Crystal; Symmetry; Method; Remark; Formation energy [eV/atom]
ZnCd3TeSe3; R3m; WC; doubtful: it includes the strain energy of another functional's geometry; -0.51
Mg2GeSiN4; P21, monoclinic; PET-OMat-S (machine-learned potential); -; -0.93